| compound | space group | case | theory | remark | result |
|---|---|---|---|---|---|
| (-111) face of β-ZrF4 | - | reaction Zr(OCH3)* + F* + Si(CH3)3(OCH3)(g) → Zr(OCH3)2* + SiF(CH3)3(g) at a top Zr atom (originally bonded to 6 F), 1.80 nm² surface cell | ωB97M-V//r²SCAN+rVV10 | not checked against measurements | reaction energy of the ligand uptake step -0.23 eV |
| a-InGaZnO4 (low density, 4.75 g/cc) | - | Zn atom (bonded to 4 O; 3.63 Å from the defect) at an O vacancy holding one H (charge -1; as H on metal; the missing O was bonded to 2 In, 1 Ga and 1 Zn; nearest metals Zn at 2.1 Å, Ga at 2.2 Å, In at 2.6 Å, Ga at 3.2 Å and In at 3.2 Å) | HSE06 on r²SCAN geometries | such values missed their lab check; a learned potential made the glass; it may ionize in a larger cell; metals trap two of the electrons, and in HSE06 such forms are almost never as stable as charge +1; includes a lasting rearrangement of the glass | electric quadrupole interaction constant C_Q(⁶⁷Zn) 40.3 MHz |
| IrSi | No. 62 | native Si interstitial (Si_i), interstitial void site, not a split interstitial, lowest-energy configuration found | r2SCAN | the perfect crystal would probably distort at 0 K; the crystal distorts easily, so it may depend on the cell | Ω_rel (supercell size: 96 sites) 13.9 Å^3; QTAIM charge of the Si interstitial atom 1.36 e |
| pair of neutral Y and I atoms in vacuum | - | b = 0 trajectory on the lowest electronic state found, as a function of relative translational energy | scalar-relativistic MP2 | not checked against measurements; less sure, as one determinant describes the pair poorly | closest-approach distance at 100 eV 1.261 Å |
| gas-phase dissociative electron attachment e⁻ + LaMe → La⁻ + CH3 | - | - | ωB97M-V//ωB97X-D3(BJ) | not checked against measurements; an atom's spin-orbit lowering may be too small | reaction threshold energy from thermochemistry at 0 K 2.45 eV |
| pair of neutral C and In atoms in vacuum | - | pair energy minus the sum of the isolated-atom energies, lowest state found | scalar-relativistic LDA | not checked against measurements | potential energy of interaction with the atoms 0.45 Å apart 838.8 eV; potential energy of interaction with the atoms 0.5 Å apart 626.1 eV; potential energy of interaction with the atoms 0.6 Å apart 350.9 eV; potential energy of interaction with the atoms 0.7 Å apart 201.1 eV; potential energy of interaction with the atoms 0.8 Å apart 119.6 eV; potential energy of interaction with the atoms 0.9 Å apart 73.43 eV |
| Te-I | - | substitutional P dopant (P_Te), μi = μi(pure element) for every species | r²SCAN+rVV10 with HSE06 band edges | an unsure finite-size correction; not checked against measurements | midgap formation energy 0.79 eV; lowest-formation-energy charge state at midgap -1 e |
| Mg at the Σ13 (510)[001] symmetric tilt grain boundary in bcc Mo | - | one solute atom per 0.76 nm² | RPBE | only its sign in r2SCAN was checked against measurements | Rice-Wang change in work of separation per solute atom, solute at its most stable site on either fracture surface (negative if embrittling) -1.30 eV |
| Pd2Si | P-62m | (10-11) surface, outer planes as cut: Pd/Pd/Pd/Pd at depths of 0.0/0.3/0.6/1.1 Å | optB88-vdW//rev-vdW-DF2 | not checked against measurements | surface energy (at mid-range chemical potentials) 1.79 J/m² |
| gaseous AlMe(O2CH) | - | name: (formato)(methyl)aluminium | PBE0-D3(BJ)//ωB97X-D3(BJ) | not checked against measurements | vertical ionization potential 7.43 eV; adiabatic ionization energy 6.39 eV; vertical electron affinity (VEA) 0.49 eV; adiabatic electron affinity (AEA) for forming the rearranged anion 1.03 eV; vertical detachment energy (VDE) of the structurally rearranged anion 2.00 eV |
| gas-phase reaction TiEt → Ti + Et | - | - | PBE0-D3(BJ) | a ground state's spin is unsure | interatomic distance from titanium to the carbon atom of the leaving ligand in the reactant 2.111 Å; total WMBO to the leaving ligand 0.83; relaxed force constant of the dissociating bond 158 N/m; Σq_Bader over the atoms of the leaving ligand, reactant state -0.57 e; vertical electronic dissociation energy (unrelaxed fragments) 257 kJ/mol |
| Si(110), with one H on each top Si atom | - | etch step (*Si)(*SiH)SiF2 + H2O(g) → (*Si)SiF2(OH) + *SiH2 (H2O breaking the Si-Si chain bond; once the site has reacted with 1 HF), 1.25 nm² cell | RPBE//r²SCAN+rVV10 | not checked against measurements | adsorption energy of the unreacted molecule (negative = exothermic) 0.02 eV; ΔE from the separated reactants to the product 0.49 eV; energy of reaction at the most stable site found, referenced to the separated reactants 0.33 eV |
| product complex of the gas-phase protolysis ScCp3 + HCl → ScCp2Cl + CpH | - | singlet state | ωB97X-D3(BJ) | - | r_H–C (bond formed during the reaction) 1.10 Å; Mayer bond order (MBO) of the H–C bond created during the reaction 0.90 |
| amorphous In-Zn-O with In:Zn = 1:1 | - | O atom (neighbours Zn at 2.16 Å (which has 4 O), Zn at 2.27 Å (4 O), In at 2.30 Å (5 O), In at 2.35 Å (6 O), In at 2.40 Å (6 O)), melt-quench model no. 4, without defects | HSE06 ΔSCF on r²SCAN geometries | not checked against measurements; a learned potential made the glass | O 1s chemical shift in binding energy, referenced to the average of all O sites in the defect-free film -0.20 eV |
| HF2⁻-induced Si–C bond scission in Si(CH3)2(OH)–CH3 (low-k OSG cluster model) in aqueous solution | - | microsolvated by 3 additional H2O, c(etchant) = 1 mol/L, direct path without an adduct | DLPNO-CCSD(T)/CBS//B3LYP-D4 plus ωB97M-V/SMD solvation | this method missed its lab check; B3LYP-D4 and ωB97M-V disagree, so the saddle may be misplaced | Δ‡G at 25 °C (greatest increase from the reactants or any preceding local minimum) 166.6 kJ/mol; log₁₀(k_TST/s⁻¹) per bond (25 °C, [etchant] = 1 M) -16.4 |
| amorphous SiO_x network with stoichiometry x = 1.5 (represented by Si44O66) | - | reaction Si-O + H2O → Si-OH + H-O of one molecule with one Si-O bond, for one representative 1.63 Å Si–O bond, attacked Si coordinated by 4 O, leaving O by 2 Si, Si–O–Si angle 156° | transition-state theory on r²SCAN+rVV10 | not checked against measurements; the glass is a bond-switching model; may be several orders of magnitude too high; no tunnelling or back reaction | log10 rate coefficient (s⁻¹, molecule already at the bond, 25 °C) -17.0; log₁₀ of the pseudo-first-order rate constant per bond in s⁻¹, in equilibrium with gas at 1 bar and 25 °C -17.4 |
| C(CHCH2)CHCHCHCH ring adsorbed on Al/Co-terminated CoAl(110) | - | - | RPBE//rev-vdW-DF2 | the same calculation in rev-vdW-DF2 missed its lab check | ΔE_form (ref. CH4(g) and H2(g)) 8.57 eV |
| gas-phase reaction TaF → Ta + F | - | - | PBE0-D3(BJ) | spin-orbit coupling is treated only roughly | bond dissociation energy at 298 K (as an enthalpy) 551.7 kJ/mol; reaction entropy change at 298 K, 1 bar 105 J/(mol K) |
| CH3CHCH2 adsorbed on Al/Sc-terminated Al3Sc(111) | - | - | r²SCAN+rVV10//rev-vdW-DF2 | the same calculation in rev-vdW-DF2 missed its lab check | adsorption energy, with more negative values meaning stronger binding -1.00 eV; ΔE_form (ref. CH4(g) and H2(g)) 2.17 eV |
| SiO2 on 4H-SiC(11-20) | - | Si atom (bonded to 3 O at 1.62 to 1.65 Å and 1 C at 1.84 Å; 0.6 Å into the amorphous SiO2 from the interface) in a stack | r²SCAN ΔSCF on HSE06 geometries | atoms' shifts narrowly missed their lab check; one small model of the interface; the frozen core made Si's shifts 12% too large in test molecules; includes this model's interface dipole | core-level shift (CLS) of Si 2p from its mean binding energy at interior sites of the 4H-SiC 1.75 eV |
| cubic BAs | No. 216 | P on the B site (P_B), q = +1, S = 1/2, n_def = 1 × 10²⁰ cm⁻³, no scattering by free electrons or holes | PBEsol (partly with r²SCAN force constants) + T-matrix and Boltzmann transport | the same calculation in r2SCAN missed its lab check on dopants that give free carriers; leaves out scattering by the defect's spin or reorientation; rough, as its electronic state depends on the k-points | drop in κ_lat at T = 300 K 89 %; excess thermal resistivity at 300 K 6.5 m K/kW |
| amorphous In-Ga-O with In:Ga = 1:1 | - | O atom (bonded to 1 In and 2 Ga at 1.82 to 2.12 Å), melt-quench model no. 4, without defects | HSE06 on r²SCAN geometries | such values missed their lab check; a learned potential made the glass | ¹⁷O quadrupolar coupling constant C_Q 5.36 MHz |
| polar orthorhombic (Pca21) ZrO2 with Sc on 3.12% of the cation sites and Nb on 3.12% of the cation sites | - | stress-free, one quasi-random Zr30ScNbO64 cell, uniform polarization reversal with oxygen crossing the cation planes, through Pbcm | r²SCAN+rVV10 | - | transition-state cell volume normalised by the number of cation sites 32.92 Å^3; theoretical Eg (at the transition state) 3.77 eV |
| ordered Sc0.125Al0.875N | No. 8 | Co on the Al site (Co_Al), atomically ordered alloy, substitution at the 2a Wyckoff site, 4 neighbouring N atoms, average site–N distance 1.91 Å | r²SCAN with HSE06 band edges | this method missed its lab check on levels | ZPL (e⁻ capture at q = 0) 2.85 eV; reorganisation energy λ for electron capture by a centre of charge 0 0.56 eV; average phonon energy ⟨ħω⟩ for electron trapping at a defect of charge 0 83 meV; lower bound to the Huang-Rhys S factor for electron capture at a centre in charge state 0 6.7; classical electron capture barrier ΔEb (initial charge 0) 2.36 eV; full width at half maximum of the emission band at 300 K for electron capture at charge 0 0.53 eV |